## OsO2BrCl (Fmm2)
r2SCAN+D3(BJ) results
energy relative to the composition-weighted average of OsO2Cl2 and OsO2Br2 in their I4/mmm forms: 0.448 meV per atom